Simulation summary

the FCC Rh (111)/BCC Nb (110) (4 atomic layers)/FCC Rh (111) stack (written from the bottom layer up, lattice-matched with 11:9:11 surface cells, strains up to 0.4%, close-packed rows misoriented by 5° at the lower interface and 5° at the upper, upper lead in the same crystal orientation as the lower) was studied in PBEsol (remark: the same calculation in r2SCAN missed its lab check; an idealized interface), where its adhesion energy between the niobium layer and the upper rhodium equals 5.33 J m⁻². the Ru(0001)/TiN(111)/Ru(0001) junction with an 3-atomic-plane, N-terminated rock-salt TiN spacer between hcp Ru electrodes (bottom layer first, near-coincidence cell with 9, 7 and 9 surface unit cells, strain no more than 1.6%, twist angles between neighbouring crystals' close-packed directions θ1 = 19°, θ2 = 19°) was studied in r2SCAN (remark: this method missed its lab check; an idealized interface), where its work of adhesion of the interface between the lower Ru and the TiN layer equals 3.19 J m⁻². Within r2SCAN, the C11b MoSi2(110) / 4 atomic planes of bcc W(110) / C11b MoSi2(110) junction (bottom layer first, near-coincidence cell with 4, 10 and 4 surface unit cells, strain no more than 0.7%, twist angles between neighbouring crystals' close-packed directions θ1 = 4°, θ2 = 4°) (remark: this method missed its lab check; an idealized interface) is found to have a work of adhesion per unit area between tungsten and the upper MoSi₂ crystal of 4.50 J m⁻².